Computed values

* tetragonal Au₂Si₂Y (I4/mmm, tetragonal): r²SCAN lattice constant a 4.250 Å, lattice constant c 10.171 Å [lab value: a = 4.23, c = 10.18 Å (ThCr2Si2 type, X-ray powder diffraction)]
* polar orthorhombic (Pca21) Hf0.5Zr0.5O2 with S on 3.12% of the anion sites, stress-free, one quasi-random Hf16Zr16O62S2 cell: HSE (remark: not checked against measurements) lattice constant a 5.284 Å, lattice constant b 5.085 Å, lattice constant c 5.087 Å
* 16-formula-unit anatase TiO₂ cell containing 1 Ca_Ti and 2 F_O, lowest arrangement found, stress-free, space group P-4m2, the ideal anatase cell's axes a ≤ b: r²SCAN+rVV10 (remark: not checked against measurements) lattice constant a 3.781 Å, lattice constant b 3.781 Å, lattice constant c 9.867 Å, volume per formula unit 35.27 Å³
* Ti-doped polar orthorhombic ZrO₂ (Pca2₁) with Ti on 12.5% of cation sites, (001) film at 0% biaxial strain, one quasi-random Zr28Ti4O64 cell: GGA-PBEsol (remark: not checked against measurements) lattice constant a 5.241 Å, lattice constant b 5.007 Å, lattice constant c 5.044 Å
* Er-doped rutile TiO₂ with 2 Er replacing Ti and 1 O vacancy per 12 formula units, lowest arrangement found, stress-free, space group P1, the ideal rutile cell's axes a ≤ b: LDA (remark: not checked against measurements; the rutile cell can't hold a distortion that may lower it) lattice constant a 4.603 Å, lattice constant b 4.619 Å, lattice constant c 3.046 Å, volume per formula unit 32.31 Å³, largest deviation of a cell angle from 90° 3.7 degrees
* h-BN-like layered hexagonal GaN (layers held flat), clamped to the wurtzite phase's (0001) plane at +3% biaxial strain: GGA-PBEsol (remark: not checked against measurements) lattice constant a 3.278 Å, lattice constant c 4.796 Å
* wurtzite GaN with Zn on 2.08% of the cation sites and O on 2.08% of the anion sites, stress-free, one quasi-random Ga47ZnN47O cell: GGA-PBEsol (remark: not checked against measurements) lattice constant a 3.184 Å, lattice constant c 5.187 Å
* wurtzite AlN in which Zn replaces 6.25% of the cations and 2.08% of the N sites are left vacant for charge compensation, stress-free, one quasi-random Al45Zn3N47 cell: r²SCAN+rVV10 (remark: not checked against measurements) lattice constant a 3.121 Å, lattice constant c 4.993 Å
* Ca-doped polar orthorhombic Hf₀.₅Zr₀.₅O₂ (Pca2₁) with Ca on 6.25% of cation sites and charge-compensating vacancies on 3.12% of O sites, (111) film at +2% biaxial strain, one quasi-random Hf15Zr15Ca2O62 cell: GGA-PBEsol (remark: not checked against measurements) lattice constant a 5.279 Å, lattice constant b 5.083 Å, lattice constant c 5.127 Å
* wurtzite AlN co-doped with Ca (16.7% of cation sites) and Ti (16.7% of cation sites), (0001) film at 0% biaxial strain, one quasi-random Al32Ca8Ti8N48 cell: LDA (remark: not checked against measurements) lattice constant a 3.229 Å, lattice constant c 5.040 Å
* rutile cell of 8 TiO₂ formula units in which 1 Al and 1 Ta occupy Ti sites, lowest arrangement found, (001) film at 0% biaxial strain, space group Cm, the ideal rutile cell's axes a ≤ b: LDA (remark: not checked against measurements) lattice constant a 4.551 Å, lattice constant b 4.551 Å, lattice constant c 2.929 Å, volume per formula unit 30.33 Å³, largest deviation of a cell angle from 90° 0.3 degrees
* Al₀.₇₅Sc₀.₂₅N, layered hexagonal, buckling suppressed by constraint, Y dopant on 16.7% of cation sites, clamped to the wurtzite phase's (0001) plane at 0% biaxial strain, one quasi-random Al28Sc12Y8N48 cell: LDA (remark: not checked against measurements) lattice constant a 3.335 Å, lattice constant c 4.547 Å